DFT results

zinc blende InP (F-43m, #216), N_i, 1 × 10²⁰ cm⁻³ neutral defects, each with 1 unpaired spin by HSE06 (partly with r2SCAN force constants) + T-matrix and Boltzmann transport (remark: the same calculation in r2SCAN missed its lab check; leaves out scattering by the defect's spin or reorientation; from a small supercell, whose images affect the defect strongly; rough, as an atom is too loosely held to be harmonic) -> drop in κ_lat at T = 300 K 62 %, defect-induced thermal resistivity at 300 K 23 m K/kW
isolated slab with 8 metal-atom layers built from bulk P42/nmc Hf0.5Zr0.5O2 in the (112) orientation, indexed using lattice parameters 3.6, 3.6 and 5.2 Å, alternating planes of hafnium and zirconium, uptake of 3 HF per 37 Å² cell on each face by r2SCAN+rVV10 (remark: not checked against measurements; it may have no barrier to the lower form; only metastable) -> surface stress σ_s parallel to the 5.06 Å side of the cell (+ tensile, − compressive) 1.39 N/m, surface stress τ transverse to the 5.06 Å unit-cell edge (τ > 0 tensile) 0.67 N/m, abs. shear surface stress (along the 5.06 Å cell axis) 0.03 N/m
Si (Fd-3m, #227), Ti interstitial at the vacancy-type Frank partial, Burgers vector 1/3⟨111⟩, line along ⟨110⟩, fault plane (111), core structure: 5/7 ring, with every atom fourfold, one defect per 15.4 Å of line by r2SCAN (remark: not checked against measurements; an electronic state is unsure) -> +1/0 charge-state transition energy at the dislocation core, referenced to the bulk valence band edge 0.27 eV, bulk defect level (+1/0) above E_v 0.69 eV
bare Ir(111), band of the Ir-H stretch of IrH bonded to 9 Ir (one mode per cell) at the reacting site before the step Br* + H* → HBr (earlier: HBr dissociates at a bond to H), 1.0 nm² cell by r2SCAN+rVV10 -> mean bond length ⟨r⟩ of the stretching bonds 1.592 Å, Cartesian interatomic force constant along the bond 16.5 eV/Å²
Ta5N6 (P63/mcm, #193), interstitial Fe (Fe_i) diffusion by PBEsol on r2SCAN geometries (remark: not checked against measurements; a lower path may be missing; may be a little too low, as the path may rely on the cell's periodic images) -> in-plane migration barrier, (001) plane 3.59 eV, upper-bound activation energy for migration in three dimensions 6.26 eV, transition-state solution energy of Fe, highest saddle, vs. elemental bulk Fe 6.15 eV
monoclinic HfO2 (P21/c, #14), Sr_Hf–Nb_Hf complex, charge -1, atom: Sr with 7 O at 2.28 to 2.47 Å, part of the defect by r2SCAN -> ground-state q_Bader(Sr) 1.58 e
bixbyite In2O3, Mo_In–Al_In complex, charge +1, spin 1, on the In site with 6 O at a mean 2.18 Å and the In site with 6 O at a mean 2.19 Å, about C1 symmetry, nucleus: In with 6 O at 2.11 to 2.28 Å, 3.37 Å from the atom with the most spin by HSE06 (remark: the isotropic part lacks core polarization) -> indium-115 isotropic HFC constant 69.7 MHz, b(¹¹⁵In) (A∥ = a + 2b) 1.14 MHz
amorphous-phase SrTiO3, reaction Sr-O + H2 → Sr-H + H-O of one molecule with one Sr-O bond, for one 2.55 Å bond chosen for a low-energy transition state, attacked Sr bonded to 8 O, leaving O bonded to 2 Ti and 2 Sr at 99°, 118° and 155° to that bond by r2SCAN+rVV10 (remark: barely checked against measurements; a learned potential made the glass; other bonds change too; probably about 0.2 eV too low, to judge by coupled cluster on molecules; the search is unsure in glasses with a metal; reducing the cations instead may be far more favourable; the attacked bond doesn't fully break) -> transition-state energy relative to the gas-phase molecule and pristine glass 0.44 eV, ΔE‡ relative to the molecule's lowest minimum beside the bond 0.14 eV
WF6 adsorbed on Si-terminated tetragonal WSi2(112) precovered with 4.8 CH3 per nm², 1.24 nm² cell by r2SCAN+rVV10//rev-vdW-DF2 (remark: the same calculation in rev-vdW-DF2 missed its lab check on clean surfaces) -> adsorption energy, with more negative values meaning stronger binding -0.53 eV
bare Mo(110), band of the antisymmetric C-H stretch of CH3 bonded to Mo and Si (2 modes per cell) at the reacting site after the step SiHMe3 → SiMe3* + H*, 1.1 nm² cell by r2SCAN+rVV10 (remark: such values missed their lab check in r2SCAN+rVV10; the product may have lower forms) -> harmonic band position averaged over modes with intensities as weights 3097 cm⁻¹, 0→1 transition wavenumber (Morse oscillator estimate) 2967 cm⁻¹, harmonic wavenumber ν̃ of the deuterated analogue (D instead of H) 2295 cm⁻¹
wurtzite GaN, Va_Ga–Zn_Ga complex, charge -1, spin 3/2, about C1 symmetry, nucleus: Ga with 4 N at 1.93 to 1.95 Å, 5.16 Å from the atom with the most spin by HSE06 (remark: the sign means little, as η is near 1) -> ⁶⁹Ga quadrupole coupling constant -8.70 MHz, asymmetry parameter η 0.93
the gas-phase ligand exchange ZrH2Cl2 + AlH3 → ZrH3Cl + AlH2Cl by PW6B95-D3(BJ)//ωB97X-D3(BJ) (remark: not checked against measurements) -> ΔH of reaction at 298 K 57.1 kJ/mol
alpha-quartz GeO2 (P3121), Si on Ge's site, charge 0, C2 symmetry by RPBE at r2SCAN's lattice -> average distance between the defect Si atom and 4 neighboring O atoms 1.643 Å
vacancy-compensated Gd-doped Pca2₁ HfO2, Gd on 6.25% of cation sites and vacancies on 1.56% of O sites, uniform cation-plane-crossing switching path through Pbcm (oxygen crosses), (111) film, ε_biax = -1%, one quasirandom Hf30Gd2O63 cell by r2SCAN (remark: the same calculation in r2SCAN+rVV10 missed its lab check; real films switch at far lower fields) -> forward intrinsic coercive field (maximum-slope estimate from the switching path) 18.5 MV/cm, homogeneous-switching coercive field from the path's steepest slope, backward 18.4 MV/cm
SrF2(111) facet, reaction Sr* + F* + HCOOH(g) → Sr(HCOO)* + HF(g) at a top Sr atom (originally bonded to 7 F), 1.29 nm² supercell by r2SCAN+rVV10 (remark: not checked against measurements) -> energy change on ligand uptake 0.18 eV
Ge-substituted R3m InGaZnO4 (In-site fraction 4%, dopant density 4.9×10²⁰ cm⁻³), crystal with separate Ga and Zn layers, neutral dopants in a periodic supercell, undoped r2SCAN lattice parameters, without SOC by LAK on r2SCAN geometries (remark: not checked against measurements) -> electron–dopant coupling strength (RMS matrix element × cell volume, Δk = 0.50 Å⁻¹, 0.80 eV from the CB edge) 79 eV Å³